Calculated properties

Within PET-OMat-S (machine-learned potential), monoclinic Cu₂In₂TeS₃ in C2 is found to have a formation energy per atom of -0.4 eV/atom.
Nb2Cu3Al in P63/mmc was studied in PBEsol, where its formation energy per atom equals -0.1 eV/atom.